Formula, Symmetry, Functional, Shear modulus [GPa], Young's modulus [GPa]
palladium platinum ruthenium telluride PdPtRu2Te8, P-1, r2SCAN+rVV10, 50, 130
Ca2YMg2Ge2O8(AsO4), I41/acd, r2SCAN meta-GGA, 75, 190
In8Zn4Cd2PbSe20, P1, r2SCAN+rVV10, 18, 47
praseodymium iridium boride PrIr3B, Cm, GGA-PBEsol, 96, 253